Computed values

According to optB88-vdW on rev-vdW-DF2 geometries, an ordered monolayer of the alkyne C8H6 (R-C≡CH → RCC* + ½ H2, R = phenyl) on clean Cu(111) (molecular coverage 3.64 nm⁻², 1 per periodic cell) (remark: this kind of calculation missed its lab check; such changes were mostly too negative; noisy by about 0.05 eV) has a change in work function on coating of -1.50 eV.